Calculated properties

With RS-DDH, we obtain for Pb3CdSnS5 [R3m] (-1% uniaxial strain along [0001]) a calculated smallest direct gap of 0.610 eV.
With PBEsol, we obtain for tetragonal Ti3MoGe2 [P4/mmm, tetragonal] a resistivity times mean free path, ρλ (along c) of 12.26 10⁻¹⁶ Ω m².
Calculations on tetragonal Pd3Au [I4/mmm, tetragonal] (-1.5% biaxial strain parallel to (100)) with EAM (force field) yield a lowest optical phonon at the zone centre (negative if imaginary) of 110.5 cm⁻¹.
Calculations on Hf2NbSi [P4/mmm] with PBEsol (remark: doubtful) yield a Drude plasma energy (along c) of 3.476 eV and a resistivity times mean free path, ρλ (along c) of 17.79 10⁻¹⁶ Ω m².
With r2SCAN+D3(BJ), we obtain for orthorhombic CN6O [Pnma, orthorhombic] (at 8 GPa) a lowest optical phonon at the zone centre (negative if imaginary) of 52.85 cm⁻¹.
With PBEsol, we obtain for Ba2In2O5 [C2/m] an elastic Debye temperature of 312.9 K.
Calculations on tetragonal Ga2AlSb3 [I-4m2, tetragonal] (under uniaxial strain of +1.2% in the [100] direction) with HSE06 yield a calculated smallest direct gap of 0.983 eV.
Calculations on Heusler Co2FeSn [Fm-3m] with r2SCAN yield a density of 9.168 g/cm³, a mean distance to the nearest neighbour of 2.581 Å, a lattice constant a of 5.961 Å and a mean distance from the Sn site to its 8 nearest neighbours of 2.581 Å.
With r2SCAN+SOC, we obtain for AlB [R3m] a density of states within about 0.2 eV of the Fermi level of 0.175 states/eV per atom and a mean Fermi velocity of 12.58 10⁵ m/s.
Calculations on monoclinic BaMnSO [P2_1/m, monoclinic] with HSE06 yield a volume of 20.4 Å³/atom.
Calculations on monoclinic ordered Hf0.2Ti0.8S2 [C2/m, monoclinic] (+0.8% biaxial strain parallel to (001)) with PBEsol0 yield a calculated smallest direct gap of 1.557 eV.
With r2SCAN, we obtain for Hf2TiGeC4 [P3m1] a lowest optical phonon at the zone centre (negative if imaginary) of 59.72 cm⁻¹, a mean lattice thermal conductivity at 300 K of 37.78 W/(m K), a lattice thermal conductivity across the c axis at 300 K of 50.77 W/(m K) and a mean lattice thermal conductivity at 300 K with a single isotope of each element of 40.91 W/(m K).